Ag2CuSn (P21/m), +1% uniaxial strain along [001], other dimensions held; PBEsol; N(E) within ~0.2 eV of EF: 0.250 states/eV per atom; ΔE vs. the undeformed cell: 0.529 meV atom⁻¹; uniaxial tensile stress (negative in compression): 1.145 GPa
SrCo2ZrO6 (P4/mmm); WC (remark: doubtful); N(E) within ~0.2 eV of EF: 0.396 states/eV per atom
Cu3Fe (Fm-3m), lattice fixed to that of Ni3Fe; BLYP; N(E) within ~0.2 eV of EF: 0.517 states/eV per atom; mean Fermi velocity ⟨vF⟩: 4.591 10⁵ m/s; near-EF spin polarization: -44.28 %; highest spin magnetic moment among all atomic sites: 2.664 μB
WGe2 (I4/mmm), at 3 GPa; PW91; N(E) within ~0.2 eV of EF: 0.270 states/eV per atom; mean Fermi velocity ⟨vF⟩: 4.648 10⁵ m/s
L12 Ni3Pt (Pm-3m); PBE; N(E) within ~0.2 eV of EF: 1.612 states/eV per atom; near-EF spin polarization: -73.89 %; G_VRH: 86.81 GPa; VRH Young's modulus: 226.7 GPa; single-crystal elastic constant C11: 264.4 GPa; single-crystal elastic constant C12: 159.5 GPa
Cs (cesium) (Im-3m); rSCAN; N(E) within ~0.2 eV of EF: 1.228 states/eV per atom; mean Fermi velocity ⟨vF⟩: 5.812 10⁵ m/s
NbWS2Se2 (Cm); GFN1-xTB (tight binding); N(E) within ~0.2 eV of EF: 0.663 states/eV per atom
ZrSiCSn (Pmn21), lattice fixed to that of GeSiCSn; PBEsol; N(E) within ~0.2 eV of EF: 0.453 states/eV per atom
La3Tl (Pm-3m), (001)-plane biaxial strain: +1.5%, cell clamped out of plane; PBE; N(E) within ~0.2 eV of EF: 1.330 states/eV per atom
In2AlP2Sb (P3m1); PBEsol+D3(BJ); N(E) within ~0.2 eV of EF: 0.048 states/eV per atom
TaVN2 (Amm2); SCAN; N(E) within ~0.2 eV of EF: 0.082 states/eV per atom
TiHf2CN2 (P-3m1); PBEsol; N(E) within ~0.2 eV of EF: 0.331 states/eV per atom; direction-averaged ωp: 5.829 eV; bare in-plane plasma frequency ωp,ab: 5.960 eV; ħω_p,c: 5.558 eV; direction-averaged ρλ: 9.690 10⁻¹⁶ Ω m²; ρ0λ within the basal plane: 8.950 10⁻¹⁶ Ω m²
Ge2TiO6 (I4/mmm), on the lattice of Hf2TiO6; PBEsol (remark: doubtful); N(E) within ~0.2 eV of EF: 0.122 states/eV per atom
B2 RuAl (Pm-3m), +1.5% biaxial strain in the (111) plane; PBEsol; N(E) within ~0.2 eV of EF: 0.802 states/eV per atom; mean Fermi velocity ⟨vF⟩: 5.514 10⁵ m/s; ΔE vs. the undeformed cell: 7.880 meV atom⁻¹; mean in-plane normal stress in the tension-positive convention: 6.404 GPa
TaSnS4 (Cmmm); PBE; N(E) within ~0.2 eV of EF: 0.278 states/eV per atom
In2O (indium(I) oxide) (Pn-3m); LAK; N(E) within ~0.2 eV of EF: 0.364 states/eV per atom
Sn2Si3 (Imm2), +0.75% shear strain between [100] and [001]; PBE; N(E) within ~0.2 eV of EF: 0.074 states/eV per atom; ΔE vs. the undeformed cell: 0.208 meV atom⁻¹; σ_shear: 0.336 GPa
CuZnO2 (P-6m2); r2SCAN; N(E) within ~0.2 eV of EF: 0.246 states/eV per atom; mean Fermi velocity ⟨vF⟩: 3.561 10⁵ m/s; near-EF spin polarization: -58.98 %; highest spin magnetic moment among all atomic sites: 0.632 μB
ZnGeN2 (zinc germanium nitride) (P-6m2); rVV10; N(E) within ~0.2 eV of EF: 0.439 states/eV per atom; mean Fermi velocity ⟨vF⟩: 3.233 10⁵ m/s
MnCd2Al (Fm-3m); r2SCAN; N(E) within ~0.2 eV of EF: 0.409 states/eV per atom; mean Fermi velocity ⟨vF⟩: 7.255 10⁵ m/s; near-EF spin polarization: -3.22 %; highest spin magnetic moment among all atomic sites: 3.921 μB
VWSi4 (Cmmm); LDA; N(E) within ~0.2 eV of EF: 0.324 states/eV per atom
AlTaS4 (Cmmm), uniaxial strain ∥ [100]: +2%; PBEsol; N(E) within ~0.2 eV of EF: 0.166 states/eV per atom; ΔE vs. the undeformed cell: 5.521 meV atom⁻¹; uniaxial tensile stress (negative in compression): 4.672 GPa
InFeO3 (P63/mmc), -1% (0001) biaxial strain; PBEsol; N(E) within ~0.2 eV of EF: 0.693 states/eV per atom; near-EF spin polarization: -80.43 %; highest spin magnetic moment among all atomic sites: 2.407 μB; ΔE vs. the undeformed cell: 2.443 meV atom⁻¹; mean in-plane normal stress in the tension-positive convention: -3.201 GPa
PdTa2S4Se2, two-dimensional crystal; r2SCAN; N(E) within ~0.2 eV of EF: 0.126 states/eV per atom